compound & symmetry & case & theory & result \\
\hline
vacancy-ordered double perovskite caesium hexachloroplatinate & - & - & GLLB-SC & mean electron mass 1.03 m_e \\
MgGaF$_{5}$ & C2/c & -3.6% biaxial strain in (100), no Poisson relaxation & PBEsol & theoretical smallest direct gap 5.564 eV \\
RuRe3 & P21/m & - & PET-OMat-S (machine-learned potential) & bulk modulus 322 GPa \\
MnAu$_{6}$Li & C2/m & - & MACE-MPA-0 (machine-learned potential) & shear modulus (Hill average) 28.79 GPa; Young's modulus (Hill average) 79.55 GPa; Poisson's ratio (Hill average) 0.381; longitudinal speed of sound in a polycrystal 3.167 km/s; transverse speed of sound in a polycrystal 1.387 km/s; elastic Debye temperature 180.4 K \\